DFT results

DFT-r2SCAN gives LaNiAl in Pnma an absorptive part of the interband relative permittivity at 3 eV of 17 and an absorptive part of the interband relative permittivity at 5 eV of 7.2.

DFT-r2SCAN gives Hf4NbIr3 in I4/mmm an absorptive part of the interband relative permittivity at 3 eV of 18 and an absorptive part of the interband relative permittivity at 5 eV of 13.

DFT-r2SCAN gives Nb4GaB in P4/mcc an absorptive part of the interband relative permittivity at 3 eV of 18 and an absorptive part of the interband relative permittivity at 5 eV of 12.

DFT-r2SCAN gives CaNiPt in Imma an absorptive part of the interband relative permittivity at 3 eV of 9.1 and an absorptive part of the interband relative permittivity at 5 eV of 5.3.

DFT-r2SCAN predicts that Pr2Pd2In in P4/mbm has an absorptive part of the interband relative permittivity at 0.5 eV of 73, an absorptive part of the interband relative permittivity at 0.75 eV of 62, an absorptive part of the interband relative permittivity at 1 eV of 35, an absorptive part of the interband relative permittivity at 1.25 eV of 20, an absorptive part of the interband relative permittivity at 1.5 eV of 17 and an absorptive part of the interband relative permittivity at 2 eV of 14.

DFT-r2SCAN gives MgHfCo2 in Fm-3m an absorptive part of the interband relative permittivity at 0.5 eV of 37, an absorptive part of the interband relative permittivity at 0.75 eV of 36, an absorptive part of the interband relative permittivity at 1 eV of 33, an absorptive part of the interband relative permittivity at 1.25 eV of 32, an absorptive part of the interband relative permittivity at 1.5 eV of 29 and an absorptive part of the interband relative permittivity at 2 eV of 20.

DFT-r2SCAN predicts that Ca2Cu5Zn5 in Pmmm has an absorptive part of the interband relative permittivity at 0.5 eV of 84, an absorptive part of the interband relative permittivity at 0.75 eV of 46, an absorptive part of the interband relative permittivity at 1 eV of 25, an absorptive part of the interband relative permittivity at 1.25 eV of 15, an absorptive part of the interband relative permittivity at 1.5 eV of 11 and an absorptive part of the interband relative permittivity at 2 eV of 5.6.

DFT-r2SCAN gives CaAgAu4In2 in R-3m an absorptive part of the interband relative permittivity at 0.5 eV of 77, an absorptive part of the interband relative permittivity at 0.75 eV of 52, an absorptive part of the interband relative permittivity at 1 eV of 47, an absorptive part of the interband relative permittivity at 1.25 eV of 33, an absorptive part of the interband relative permittivity at 1.5 eV of 20 and an absorptive part of the interband relative permittivity at 2 eV of 10.

DFT-r2SCAN gives Hf3ZrCo in Cmmm an absorptive part of the interband relative permittivity at 0.5 eV of 72, an absorptive part of the interband relative permittivity at 0.75 eV of 49, an absorptive part of the interband relative permittivity at 1 eV of 39, an absorptive part of the interband relative permittivity at 1.25 eV of 31, an absorptive part of the interband relative permittivity at 1.5 eV of 26 and an absorptive part of the interband relative permittivity at 2 eV of 23.

DFT-r2SCAN gives Ir2InGa2 in P4/mbm an absorptive part of the interband relative permittivity at 0.5 eV of 90, an absorptive part of the interband relative permittivity at 0.75 eV of 51, an absorptive part of the interband relative permittivity at 1 eV of 38, an absorptive part of the interband relative permittivity at 1.25 eV of 24, an absorptive part of the interband relative permittivity at 1.5 eV of 16 and an absorptive part of the interband relative permittivity at 2 eV of 15.

DFT-r2SCAN gives CaYCu4Si4 in P4/mmm an absorptive part of the interband relative permittivity at 3 eV of 12 and an absorptive part of the interband relative permittivity at 5 eV of 8.1.

DFT-r2SCAN gives Mg2CuAl3 in P63/mmc an absorptive part of the interband relative permittivity at 3 eV of 12 and an absorptive part of the interband relative permittivity at 5 eV of 3.1.

DFT-r2SCAN gives BaCa2Zn in P4mm an absorptive part of the interband relative permittivity at 3 eV of 3.9 and an absorptive part of the interband relative permittivity at 5 eV of 3.3.

DFT-r2SCAN predicts that Ba2Pt4AgSb3 in P-4m2 has an absorptive part of the interband relative permittivity at 3 eV of 8.2 and an absorptive part of the interband relative permittivity at 5 eV of 6.3.

DFT-r2SCAN gives LaZn2Ga2 in I4/mmm an absorptive part of the interband relative permittivity at 3 eV of 20 and an absorptive part of the interband relative permittivity at 5 eV of 9.0.

DFT-r2SCAN predicts that AgZn6Ga2 in Immm has an absorptive part of the interband relative permittivity at 3 eV of 15 and an absorptive part of the interband relative permittivity at 5 eV of 2.9.

DFT-r2SCAN predicts that Sc4CSb2 in I4/mmm has an absorptive part of the interband relative permittivity at 0.5 eV of 32, an absorptive part of the interband relative permittivity at 0.75 eV of 29, an absorptive part of the interband relative permittivity at 1 eV of 22, an absorptive part of the interband relative permittivity at 1.25 eV of 14, an absorptive part of the interband relative permittivity at 1.5 eV of 7.2 and an absorptive part of the interband relative permittivity at 2 eV of 8.2.

DFT-r2SCAN gives Ba2Pd6InSn in C2/m an absorptive part of the interband relative permittivity at 3 eV of 8.9 and an absorptive part of the interband relative permittivity at 5 eV of 3.8.

DFT-r2SCAN gives SrPd4Sn12 in Im-3 an absorptive part of the interband relative permittivity at 3 eV of 12 and an absorptive part of the interband relative permittivity at 5 eV of 4.8.

DFT-r2SCAN predicts that CaRhAuSi2 in I-4m2 has an absorptive part of the interband relative permittivity at 3 eV of 7.8 and an absorptive part of the interband relative permittivity at 5 eV of 6.6.

DFT-r2SCAN gives UFe3B2 in P6/mmm an absorptive part of the interband relative permittivity at 3 eV of 17 and an absorptive part of the interband relative permittivity at 5 eV of 8.8.

DFT-r2SCAN predicts that Pt5SnP in P4/mmm has an absorptive part of the interband relative permittivity at 3 eV of 19 and an absorptive part of the interband relative permittivity at 5 eV of 7.6.

DFT-r2SCAN gives Zr2TaPd in P4/mmm an absorptive part of the interband relative permittivity at 0.5 eV of 55, an absorptive part of the interband relative permittivity at 0.75 eV of 59, an absorptive part of the interband relative permittivity at 1 eV of 47, an absorptive part of the interband relative permittivity at 1.25 eV of 40, an absorptive part of the interband relative permittivity at 1.5 eV of 32 and an absorptive part of the interband relative permittivity at 2 eV of 23.

DFT-r2SCAN predicts that Pt2In3 in P-3m1 has an absorptive part of the interband relative permittivity at 3 eV of 16 and an absorptive part of the interband relative permittivity at 5 eV of 6.7.